hexagonal La<sub>2</sub>O<sub>3</sub>, V<sub>O</sub>–V<sub>La</sub> center, -2 charge state, spin-1/2, at the O site with 4 La neighbors at an average distance of 2.39 Å, near-Cs symmetry by PBEsol on HSE06 geometries => net spin on all the La atoms 0.69 electrons, net spin on all the O atoms 0.31 electrons